We ran r²SCAN on monoclinic Sn₃SSe₂ (#15) and found that its mean distance from the Sn site to its 6 nearest neighbours is 2.975 Å.